First-principles data

Crystal; Symmetry; Theory; Remark; Bulk over shear modulus; Longitudinal sound speed [km/s]; Transverse sound speed [km/s]; Mean sound speed [km/s]; Debye temperature [K]; Minimum lattice thermal conductivity [W/(m K)]
PdLa2Te; Cmcm, no. 63; r2SCAN+rVV10; metallic, and in good metals electrons carry most of the heat; 2.66; 3.65; 1.83; 2.05; 197; 0.42
Sn5Rh3Ho2; Cmc2_1, no. 36; r²SCAN; metallic, and in good metals electrons carry most of the heat; 2.49; 4.18; 2.14; 2.39; 259; 0.62
AlPt7Si2; I4/mmm, no. 139; r²SCAN; metallic, and in good metals electrons carry most of the heat; 3.00; 4.63; 2.22; 2.50; 301; 0.82
LaCa3P2N; Immm, no. 71; r²SCAN; -; 1.59; 6.06; 3.55; 3.93; 406; 0.88
Ga2Rh4La3Si2; Immm, no. 71; r²SCAN; metallic, and in good metals electrons carry most of the heat; 2.86; 4.65; 2.27; 2.55; 279; 0.69
Al3Au6Eu2; R-3c, no. 167; r²SCAN; metallic, and in good metals electrons carry most of the heat; 3.20; 3.44; 1.62; 1.82; 199; 0.50
Pt3PdCa2Ge4; P-4m2, no. 115; r²SCAN; metallic, and in good metals electrons carry most of the heat; 4.34; 4.02; 1.69; 1.91; 214; 0.58
AlMn6Si; P4/mmm, no. 123; r²SCAN; metallic, and in good metals electrons carry most of the heat; 1.33; 5.90; 3.62; 4.00; 505; 1.3